1. CoScB2 (Cmcm, #63), spin-orbit: if heavy: anisotropic Eliashberg theory in r2SCAN superconducting transition temperature from anisotropic Eliashberg theory in r2SCAN, including any correction for spin-orbit coupling 0.1 K
2. tetragonal Mo5Si3 (I4/mcm), spin-orbit: if heavy: anisotropic Eliashberg theory in r2SCAN superconducting transition temperature from anisotropic Eliashberg theory in r2SCAN, including any correction for spin-orbit coupling 1.5 K
3. alpha-titanium (P6_3/mmc, #194): anisotropic Eliashberg theory in r2SCAN superconducting transition temperature from anisotropic Eliashberg theory in r2SCAN, including any correction for spin-orbit coupling 2.4 K
4. Nb9AuIn (I4mm), spin-orbit: if heavy: Eliashberg theory (on r2SCAN's linear response, with PBEsol's spin-orbit correction) superconducting transition temperature from anisotropic Eliashberg theory in r2SCAN, including any correction for spin-orbit coupling 7.2 K, electron-phonon coupling constant λ 1.32, Allen-Dynes logarithmic average frequency ωln (r2SCAN, any SOC correction included) 6.1 meV, linear specific heat coefficient γel (r2SCAN, incl. any SOC correction) 55.05 mJ/(mol K²), intrinsic London penetration depth from r²SCAN, with any correction for spin-orbit coupling 78 nm, superconducting coherence length in the clean limit 25 nm
5. MoV7Nb3Ti (Cm, #8): anisotropic Eliashberg theory in r2SCAN superconducting transition temperature from anisotropic Eliashberg theory in r2SCAN, including any correction for spin-orbit coupling 0.8 K
6. Sc2Si3 (Fdd2, #43): anisotropic Eliashberg theory in r2SCAN superconducting transition temperature from anisotropic Eliashberg theory in r2SCAN, including any correction for spin-orbit coupling 0.2 K
7. LiPdH3 (R-3c), spin-orbit: if heavy: anisotropic Eliashberg theory in r2SCAN superconducting transition temperature from anisotropic Eliashberg theory in r2SCAN, including any correction for spin-orbit coupling 4.9 K
8. Ti3NbN4 (P63/mmc): anisotropic Eliashberg theory in r2SCAN superconducting transition temperature from anisotropic Eliashberg theory in r2SCAN, including any correction for spin-orbit coupling 17.6 K
9. AlTi2Mg3B12 (P6mm, #183), spin-orbit: if heavy: anisotropic Eliashberg theory in r2SCAN superconducting transition temperature from anisotropic Eliashberg theory in r2SCAN, including any correction for spin-orbit coupling 40.6 K
10. MoTc4Si3 (C2/m): anisotropic Eliashberg theory in r2SCAN superconducting transition temperature from anisotropic Eliashberg theory in r2SCAN, including any correction for spin-orbit coupling 13.8 K
11. VTiC2 (I4_1/amd, #141), spin-orbit: if heavy: anisotropic Eliashberg theory in r2SCAN superconducting transition temperature from anisotropic Eliashberg theory in r2SCAN, including any correction for spin-orbit coupling 4.1 K
12. Al5Ga4 (R-3m, #166), spin-orbit: if heavy: anisotropic Eliashberg theory in r2SCAN superconducting transition temperature from anisotropic Eliashberg theory in r2SCAN, including any correction for spin-orbit coupling 3.7 K
13. Ti4ScC5 (I4/m, #87), spin-orbit: if heavy: anisotropic Eliashberg theory in r2SCAN superconducting transition temperature from anisotropic Eliashberg theory in r2SCAN, including any correction for spin-orbit coupling 0.0 K
14. tetrapalladium sulfide (P-42_1c, #114): anisotropic Eliashberg theory in r2SCAN superconducting transition temperature from anisotropic Eliashberg theory in r2SCAN, including any correction for spin-orbit coupling 0.1 K
15. C54 titanium disilicide, spin-orbit: if heavy: anisotropic Eliashberg theory in r2SCAN superconducting transition temperature from anisotropic Eliashberg theory in r2SCAN, including any correction for spin-orbit coupling 0.0 K
16. MoNb2Se (P4/nmm, #129), spin-orbit: if heavy: anisotropic Eliashberg theory in r2SCAN superconducting transition temperature from anisotropic Eliashberg theory in r2SCAN, including any correction for spin-orbit coupling 9.5 K
17. Rh9La3SiB5 (P-6m2, #187), spin-orbit: if heavy: anisotropic Eliashberg theory in r2SCAN superconducting transition temperature from anisotropic Eliashberg theory in r2SCAN, including any correction for spin-orbit coupling 1.2 K
18. TiScCuBSe2 (P3m1, #156), spin-orbit: if heavy: anisotropic Eliashberg theory in r2SCAN superconducting transition temperature from anisotropic Eliashberg theory in r2SCAN, including any correction for spin-orbit coupling 0.2 K
19. ZnCa3SrSi7 (P-6m2, #187), spin-orbit: if heavy: anisotropic Eliashberg theory in r2SCAN superconducting transition temperature from anisotropic Eliashberg theory in r2SCAN, including any correction for spin-orbit coupling 13.1 K
20. Ga2Rh3Sc (Cmmm, #65): anisotropic Eliashberg theory in r2SCAN superconducting transition temperature from anisotropic Eliashberg theory in r2SCAN, including any correction for spin-orbit coupling 0.1 K
21. Al2GaMoNb4 (I4/mcm, #140): anisotropic Eliashberg theory in r2SCAN superconducting transition temperature from anisotropic Eliashberg theory in r2SCAN, including any correction for spin-orbit coupling 0.7 K
22. Rh5Sr2B4 (Fmmm, #69), spin-orbit: if heavy: anisotropic Eliashberg theory in r2SCAN superconducting transition temperature from anisotropic Eliashberg theory in r2SCAN, including any correction for spin-orbit coupling 9.1 K
23. Cu3Pd4H3 (I4mm, #107), spin-orbit: if heavy: anisotropic Eliashberg theory in r2SCAN superconducting transition temperature from anisotropic Eliashberg theory in r2SCAN, including any correction for spin-orbit coupling 3.0 K
24. Ti4ScN5 (C2/m, #12): anisotropic Eliashberg theory in r2SCAN superconducting transition temperature from anisotropic Eliashberg theory in r2SCAN, including any correction for spin-orbit coupling 6.3 K